Calculated properties

* hexagonal Ga₂Nb (P6/mmm, no. 191): DFT (PBE) volume 16.5 Å³/atom
* hexagonal AgPt (P6₃/mmc, no. 194): DFT (PBEsol) volume 15.6 Å³/atom
* monoclinic Ta₃LuO₉ (P2₁/m, no. 11), (100) biaxial strain, ε = -1.5%: PET-OMAD-S (machine-learned potential) volume 12.1 Å³/atom
* cubic ZnPd₂Li (Fm3̄m, no. 225): PW91 volume 13.8 Å³/atom
* monoclinic Ti₃LaSi₄ (Pm, no. 6), (010) biaxial strain, ε = -3.6%: r2SCAN meta-GGA volume 17.0 Å³/atom
* trigonal ordered Ge₀.₁₂₅Si₀.₈₇₅ (P3m1, no. 156): PET-OMat-S (machine-learned potential) volume 20.8 Å³/atom
* tetragonal HgPbSSe (P4/mmm, no. 123): DFT (PBEsol) volume 24.4 Å³/atom
* cubic MoSTe (F4̄3m, no. 216): MACE-MPA-0 (machine-learned potential) volume 22.7 Å³/atom